{"compound": "B8 magnesium telluride", "system": "temperature: 300, carriers: electrons, doping: 19", "method": "phonons at Γ and the response to a field (r2SCAN+rVV10)", "low-frequency dielectric constant used as input to AMSET": 17.6, "effective polar-mode energy Epo [meV]": 33}
{"compound": "1T-HfSe2", "space_group": "P-3m1", "system": "temperature: 300, carriers: electrons, doping: 19", "method": "phonons at Γ and the response to a field (r2SCAN+D4)", "low-frequency dielectric constant used as input to AMSET": 31.4, "effective polar-mode energy Epo [meV]": 26}